First-principles data

We ran PBEsol on HSE06 geometries on Si_Hf in orthorhombic hafnium oxide (HfO₂) (#29) (charge -1, spin 1/2, about C1 symmetry, nucleus: Hf with 7 O at 2.10 to 2.25 Å, 3.28 Å from the atom with the most spin) (remark: the electron may be partly the host's own; the isotropic part lacks core polarization) and found that its isotropic ¹⁷⁷Hf hyperfine coupling a is 11.3 MHz and its axial ¹⁷⁷Hf hyperfine coupling b (A∥ = a + 2b) is 0.86 MHz.